Simulation summary

B1 strontia(110) surface, top layer a half layer of SrO, then SrO
functional: r2SCAN meta-GGA
filled surface states above valence top: 0.20 eV
empty surface states below conduction bottom: 0.73 eV
tensile surface stress averaged over directions: 0.6 N/m

SiO2 (Cc), B on Si's site, site 4a at 0 0.13 0, in the growth that favours it most
functional: r2SCAN with HSE06 band edges
remark: further charges may be stable
formation energy with Fermi level in mid gap: 0.93 eV

MgAgAs-type ScAuSn, In on the Sn site (In(Sn))
functional: HSE06 hybrid DFT
transition level above valence band (0/-1): 0.03 eV
transition level below conduction band (0/-1): 0.28 eV

Sr2(CN2)Cl2 (C2/m), Li on Sr's site
functional: r2SCAN with HSE06 band edges
remark: further charges may be stable
transition level above valence band (0/-1): 1.45 eV
transition level below conduction band (0/-1): 4.01 eV

BₓIn₁₋ₓP (x = 0.969) (F4̄3m), chemically disordered alloy
functional: r2SCAN meta-GGA
volume: 12.0 Å³/atom

strontium gallate (SrGa₂O₄) (P2₁/c), Ga monovacancy (V(Ga)), on the 4e position, fractional coordinates 0.3, 0.59, 0.89
functional: HSE06 hybrid DFT
remark: further charges may be stable
transition level above valence band (+3/+1): 1.62 eV
transition level below conduction band (+3/+1): 3.31 eV
transition level above valence band (+1/-1): 2.05 eV
transition level below conduction band (+1/-1): 2.88 eV
transition level above valence band (-1/-3): 2.99 eV
transition level below conduction band (-1/-3): 1.94 eV

ordered Mg₀.₂₅Cd₀.₂₅Zn₀.₅Se (I4̄2m), Cd monovacancy (V(Cd))
functional: r2SCAN+rVV10 with HSE06 band edges
remark: further charges may be stable
emission width at 300 K (electron capture at charge -1): 0.39 eV

Ba₂Ta₆O₁₅(TeO₃)₂(111) surface (C2/m), top layer O, then O, Te, O, Ba and O
functional: r2SCAN meta-GGA
filled surface states above valence top: 0.31 eV
tensile surface stress averaged over directions: 1.8 N/m

As2Se3 (Pnma), (100) surface, ending in Se over AsSe, from the bulk band edges
functional: r2SCAN+rVV10
ionization energy: 5.31 eV

orthorhombic perovskite yttrium orthoscandate, F on the O site (F(O)), 4c site at fractional coordinates (0.44, 0.25, 0.63), growth optimized for forming this defect
functional: r2SCAN with HSE06 band edges
remark: further charges may be stable
formation energy with Fermi level in mid gap: -1.01 eV

ZnGeO3 (Pnma)
functional: r2SCAN meta-GGA
computed least direct gap: 2.76 eV

wolframite-type magnesium molybdate, Mo-on-Mg antisite defect (Mo(Mg)), defect formation energy minimized over growth conditions
functional: r2SCAN with HSE06 band edges
formation energy with Fermi level at valence band top (charge +3): -7.33 eV
formation energy with Fermi level at valence band top (charge +2): -5.00 eV
formation energy with Fermi level at valence band top (charge +1): -2.15 eV
formation energy with Fermi level at valence band top (charge 0): 1.72 eV

ordered Cd₀.₇₅Zn₀.₂₅O(110) surface (Pmn2₁), top layer Cd, then O and Cd
functional: r2SCAN meta-GGA
outer atoms move out from slab middle (Cd): -0.27 Å

FeCoSn₂(100) surface (P2/m), top layer a half layer of Fe, then Co
functional: r2SCAN meta-GGA
surface energy: 1.20 J/m2

perovskite lanthanum lutetium oxide, vacancy-mediated O self-diffusion, ion charge: -2, path: the easiest
functional: r2SCAN on a learned potential's paths
migration barrier: 0.52 eV

quartz-type germanium oxide, Al on the Ge site (Al(Ge))
functional: r2SCAN meta-GGA
transition level above valence band (+1/0): -0.09 eV
transition level above valence band (0/-1): 0.84 eV